Computed values

Within r²SCAN, cubic Nb6WRh intermetallic in No. 200 is found to have an absorption cross section per unit volume of a small sphere in water from 400 to 700 nm of 10 μm²/μm³ and an absorption cross section per unit volume of a small sphere in water from 700 to 1350 nm of 3.0 μm²/μm³.